Calculated properties

CuHg2AlS4 (I-4) by r2SCAN -> C33 86.13 GPa, C44 33.35 GPa, Voigt-Reuss-Hill Poisson ratio ν_VRH 0.349, longitudinal sound speed in the polycrystalline material 4.181 km s⁻¹, transverse elastic wave velocity in the polycrystal 2.015 km s⁻¹, Debye temperature Θ_D from the average sound velocity 241.2 K
PbGe5 (P6_3mc) by PBEsol -> C33 110.0 GPa, C44 25.45 GPa, Voigt-Reuss-Hill Poisson ratio ν_VRH 0.281, longitudinal sound speed in the polycrystalline material 3.892 km s⁻¹, transverse elastic wave velocity in the polycrystal 2.147 km s⁻¹, Debye temperature Θ_D from the average sound velocity 241.9 K
BaSrPCl (R3m) by PBEsol -> C33 42.31 GPa, C44 19.11 GPa, Voigt-Reuss-Hill Poisson ratio ν_VRH 0.261, longitudinal sound speed in the polycrystalline material 3.839 km s⁻¹, transverse elastic wave velocity in the polycrystal 2.185 km s⁻¹, Debye temperature Θ_D from the average sound velocity 229.1 K
Y2LuAuZn2 (P-3m1) by PBEsol -> C33 133.7 GPa, C44 32.74 GPa, Voigt-Reuss-Hill Poisson ratio ν_VRH 0.308, longitudinal sound speed in the polycrystalline material 3.796 km s⁻¹, transverse elastic wave velocity in the polycrystal 1.998 km s⁻¹, Debye temperature Θ_D from the average sound velocity 239.2 K
Nb2NiAl8 (P4/mmm) by PBEsol -> C33 195.9 GPa, C44 78.92 GPa, Voigt-Reuss-Hill Poisson ratio ν_VRH 0.269, longitudinal sound speed in the polycrystalline material 7.003 km s⁻¹, transverse elastic wave velocity in the polycrystal 3.939 km s⁻¹, Debye temperature Θ_D from the average sound velocity 524.7 K
RbCs2TeH (P4/mmm) by PBEsol -> C33 29.06 GPa, C44 9.46 GPa, Voigt-Reuss-Hill Poisson ratio ν_VRH 0.210, longitudinal sound speed in the polycrystalline material 2.475 km s⁻¹, transverse elastic wave velocity in the polycrystal 1.500 km s⁻¹, Debye temperature Θ_D from the average sound velocity 147.7 K
BaGaAlSe4 (P4/nbm) by PBEsol -> C33 79.05 GPa, C44 15.60 GPa, highest zone-center phonon frequency of the computed cell 388.4 cm⁻¹, Voigt-Reuss-Hill Poisson ratio ν_VRH 0.268, longitudinal sound speed in the polycrystalline material 3.358 km s⁻¹, transverse elastic wave velocity in the polycrystal 1.891 km s⁻¹
Th2As2Se (P-3m1) by r2SCAN -> C33 77.24 GPa, C44 46.66 GPa, Voigt-Reuss-Hill Poisson ratio ν_VRH 0.386, longitudinal sound speed in the polycrystalline material 3.543 km s⁻¹, transverse elastic wave velocity in the polycrystal 1.528 km s⁻¹, Debye temperature Θ_D from the average sound velocity 170.0 K
Sc5In (P-62m) by PBEsol -> C33 113.8 GPa, C44 37.49 GPa, ħω_p (directional average) 2.311 eV, ab-plane unscreened plasma frequency 1.923 eV, intraband plasma frequency ω_p (E ∥ c) 2.937 eV, product of resistivity and electron mean free path, averaged over directions 17.36 10⁻¹⁶ Ω m²
LaRuNAs (P4/nmm) by PBEsol -> C33 310.8 GPa, C44 73.17 GPa, Voigt-Reuss-Hill Poisson ratio ν_VRH 0.290, longitudinal sound speed in the polycrystalline material 5.635 km s⁻¹, transverse elastic wave velocity in the polycrystal 3.064 km s⁻¹, Debye temperature Θ_D from the average sound velocity 396.2 K
MoSi5Ge6 (P3m1) by PBEsol -> C33 180.8 GPa, C44 32.53 GPa, Voigt-Reuss-Hill Poisson ratio ν_VRH 0.289, longitudinal sound speed in the polycrystalline material 5.598 km s⁻¹, transverse elastic wave velocity in the polycrystal 3.050 km s⁻¹, Debye temperature Θ_D from the average sound velocity 365.1 K
LaTaNbIr2 (I-4m2) by PBEsol -> C33 212.4 GPa, C44 49.41 GPa, Voigt-Reuss-Hill Poisson ratio ν_VRH 0.350, longitudinal sound speed in the polycrystalline material 4.324 km s⁻¹, transverse elastic wave velocity in the polycrystal 2.078 km s⁻¹, Debye temperature Θ_D from the average sound velocity 253.0 K
Ta2Mo3 (R-3m) by PBEsol -> C33 355.0 GPa, C44 123.2 GPa, Voigt-Reuss-Hill Poisson ratio ν_VRH 0.315, longitudinal sound speed in the polycrystalline material 5.449 km s⁻¹, transverse elastic wave velocity in the polycrystal 2.832 km s⁻¹, Debye temperature Θ_D from the average sound velocity 373.3 K
CaNi3Al2 (P6/mmm) by PBEsol -> C33 247.3 GPa, C44 74.66 GPa, ħω_p (directional average) 4.847 eV, ab-plane unscreened plasma frequency 2.627 eV, intraband plasma frequency ω_p (E ∥ c) 7.528 eV, product of resistivity and electron mean free path, averaged over directions 14.48 10⁻¹⁶ Ω m²
TiTa2Ir (P4_2/mmc) by PBEsol -> C33 427.6 GPa, C44 87.14 GPa, Voigt-Reuss-Hill Poisson ratio ν_VRH 0.298, longitudinal sound speed in the polycrystalline material 4.996 km s⁻¹, transverse elastic wave velocity in the polycrystal 2.679 km s⁻¹, Debye temperature Θ_D from the average sound velocity 351.7 K
Ba3P2O2S6 (P-3m1) by PBEsol -> C33 103.5 GPa, C44 20.05 GPa, Voigt-Reuss-Hill Poisson ratio ν_VRH 0.322, longitudinal sound speed in the polycrystalline material 3.817 km s⁻¹, transverse elastic wave velocity in the polycrystal 1.956 km s⁻¹, Debye temperature Θ_D from the average sound velocity 227.5 K